DFT results

Task: estimate the r²SCAN result for 50% ZnTe-alloyed CdTe:P (N_P = 10^17 cm⁻³, T_growth = 800 °C, anion share = 0).
Answer: log10 of the holes per cm³ 17.14 and supersaturation -1.18 eV

Q: What does DFT-r2SCAN give for NaGa4 (I4/mmm)?
A: The energy of formation is -0.18 eV/atom.

Q: What does RPBE give for the (101) orthorhombic NiScSi surface (#62)?
A: The adsorption energy of N by RPBE is -0.89 eV.

Task: estimate the DFT-r2SCAN result for tetragonal Al2CaNi4 (#136).
Answer: net moment 0.00 μB/atom

Task: estimate the DFT-PBE result for the (211) surface of LaCu (Pm-3m).
Answer: surface energy 0.82 J/m2

Q: What does HSE06 defect energies in mass-action equilibrium give for GaSe with Zn impurities at 10^16 cm⁻³, grown at 450 °C under conditions corresponding to 0.9 on a scale from anion-poor (0) to anion-rich (1)?
A: The log10 of the holes per cm³ is 15.10.

Task: estimate the PBEsol result for Si: silicon with 2 Cu and 1 Si added, structure 844100.
Answer: energy from the start 1.26 eV

Q: What does BEEF-vdW give for Si2O3Cl2 (P321)?
A: The net moment is 0.00 μB/atom.